DFT results

compound & space group & case & theory & result \\
\hline
NbTaZr$_{2}$N$_{4}$ & Pmm2 & -1% biaxial strain parallel to (001) & r²SCAN & electronic density of states near the Fermi level (within about 0.2 eV) 0.302 states/eV per atom; strain energy per atom 4.736 meV per atom; average in-plane stress (σ$_{xx}$ + σ$_{yy}$)/2 (tensile > 0) -6.581 GPa \\
half-Heusler YPdBi & F-43m & - & revPBE & volume 25.8 Å³ per atom \\
LaBi2FeO6 & R3 & at 5 GPa & LAK & maximum local spin moment 4.114 μ_B \\
SbAs (antimony arsenide) & R3m & - & PBEsol & frequency of the lowest Γ-point optical mode (negative values denote imaginary frequencies) 117.0 cm-1 \\
BaCaTi2O6 & Amm2 & - & PBE & volume 12.6 Å³ per atom \\
wurtzite InN & P63mc & +1.2% shear strain between [0001] and [1-100] & GFN1-xTB (tight binding) & strain energy per atom 0.179 meV per atom; shearing stress 0.276 GPa \\
Ta$_{3}$Ti$_{2}$C$_{5}$ & C2/m & - & rVV10 & electronic density of states near the Fermi level (within about 0.2 eV) 0.308 states/eV per atom \\
Ga$_{5}$VTi & Pmc2$_{1}$ & - & PW91 & calculated band gap 0.00 eV \\